{"compound": "Rb₂PdO₂", "space_group": "#71", "method": "r2SCAN+D3(BJ)", "mean electronic relative permittivity": 4.250, "long-wavelength refractive index (mean over directions)": 2.062}
{"compound": "Li2MgZn", "space_group": "Fm-3m", "method": "vdW-DF-cx", "lowest optical phonon at the zone centre (negative if imaginary) [cm⁻¹]": 158.7}
{"compound": "YCuSn", "space_group": "P4/nmm", "method": "PET-OMat-S (machine-learned potential)", "bulk modulus [GPa]": 74}
{"compound": "W2TiSi2C5", "space_group": "R3m", "method": "DFT (PBEsol)", "density of states within about 0.2 eV of the Fermi level [states/eV per atom]": 0.360}
{"compound": "Ca2AlIn3O8", "space_group": "Pm", "method": "r2SCAN meta-GGA", "static dielectric constant": 17}
{"compound": "ordered MgS₀.₅Se₀.₅", "space_group": "#115", "system": "biaxially strained by +1.5% in the (100) plane", "method": "rSCAN", "energy relative to the unstrained cell [meV/atom]": 3.114, "mean in-plane stress, positive in tension [GPa]": 1.398}
{"compound": "SnHgSe₂", "space_group": "#186", "method": "TASK", "hole mass (harmonic mean over directions) [m_e]": 0.981}
{"compound": "defect chalcopyrite CdAl2Se4", "space_group": "I-4", "method": "vdW-DF-cx", "formation energy [eV per atom]": -0.8}